## Ag3SrSF in I4/mmm, no spin
r2SCAN results
calculated density: 6.94 g/cm^3
total density of states (TDOS) at EF: 0.294 per eV per atom

## InZnHgAgSeS3 in P1
r2SCAN results
calculated density: 5.67 g/cm^3
ΔE vs. competing phases: 41 meV atom⁻¹
E_coh: 2.88 eV atom⁻¹